Calculated properties

| Formula | Symmetry | Functional | Formation energy [eV/atom] |
|---|---|---|---|
| Heusler FeCo₂In | No. 225 | DFT-PBEsol | 0.1 |